DFT results

BaV10O15 (Cmce) by r2SCAN+U => bulk modulus B_0 175 GPa
CaCu₃Zn₂ (Cmcm, no. 63) by r²SCAN => principal EFG component V_zz at the Ca site 1.82 ×10²¹ V/m², η of the EFG at Ca 0.70, magnitude of C_Q(Ca) 1.80 MHz, highest pure quadrupole resonance frequency of calcium 0.365 MHz, principal EFG component V_zz at the Zn site 2.79 ×10²¹ V/m², η of the EFG at Zn 0.27
Li₂Cr₂O₇·2H₂O (C2/c, no. 15) by r²SCAN => energy above the ground-state hull 0.0 meV per atom, cohesive energy (E_coh) 4.31 eV/atom, crystal density 2.44 g/cc [measured: density 2.32 g/cm³ (single crystal, X-ray density, X-ray diffraction)]
SrPt₄Ge₂ (P4₂/mnm, no. 136) by r²SCAN => absorptive part of the interband relative permittivity at 3 eV 12, absorptive part of the interband relative permittivity at 5 eV 6.0
FePt₁₅Zn₄ (P4/mmm, no. 123) by r²SCAN => size of the spin moment per iron atom with spin-orbit interaction included 3.52 μ_B
(VO)2(SeO3)2·5H2O (C2/c) by r2SCAN+U+rVV10 => elastic stiffness C44 18.2 GPa, elastic stiffness C55 13.9 GPa, elastic stiffness C66 14.6 GPa, elastic stiffness C15 5.4 GPa, elastic stiffness C25 0.3 GPa, elastic stiffness C35 -0.3 GPa
Hf₃Se₄ (P6₃/m, no. 176) by r²SCAN => per-atom electron population of the occupied Hf(5d) states 3.1, per-atom electron population of the occupied Se(4p) states 4.4, occupied Se 4p band center relative to the Fermi level -4.54 eV
RbAuH (Cmmm, no. 65) by r2SCAN+rVV10 => magnitude of C_Q(H) 0.064 MHz, highest pure quadrupole resonance frequency of hydrogen 0.048 MHz
Ta₃Nb₄Rh (P4/mmm, no. 123) by r²SCAN => ρλ along the worst axis 13.4 ×10⁻¹⁶ Ω m²
Eu2Ge (Pnma) by r²SCAN => elastic stiffness C11 34.0 GPa, elastic stiffness C12 27.5 GPa, elastic stiffness C13 26.2 GPa, elastic stiffness C22 53.6 GPa, elastic stiffness C23 29.1 GPa, elastic stiffness C33 66.4 GPa
TbHP₄O₁₂ (P2₁/c, no. 14) by r²SCAN => Pugh's ratio B/G 1.25, compressional wave velocity 4.76 km s⁻¹, shear wave velocity 2.96 km s⁻¹, average sound speed v_avg 3.27 km s⁻¹, Debye temperature θ_D 415 K, κ_min 1.1 W/m-K
ScFe6Ge6 (P6/mmm) by r²SCAN => ρλ along the worst axis 27.1 ×10⁻¹⁶ Ω m²